DFT results

When BaInO (barium indium oxide) [P2$_1$/m] is calculated with a learned potential, harmonic, on a structure that the potential relaxed and DFT didn't, the frequency of the softest zone-centre optic mode with a machine-learning interatomic potential (negative when imaginary) is -19 cm^-1, the ML-potential frequency of the top Gamma-point phonon excluding the LO shift is 404 cm^-1, the lowest cell-doubling zone-boundary phonon frequency (MLIP, imaginary modes shown as negative) is -25 cm^-1, the largest imaginary phonon frequency from a machine-learning potential (given as negative, 0 if none) is -25 cm^-1 and the highest phonon frequency from a machine-learned interatomic potential is 415 cm^-1.
We ran HSE06 on BaGeTeO6 [P312] and found that its calculated electronic band gap is 5.03 eV.